[DFT-r2SCAN] Sn3Ga3In (R-3): DOS(EF) = 0.42 per eV per atom
[DFT-r2SCAN] RbCuHF6 (P1): average volume per atom = 14.5 A^3/atom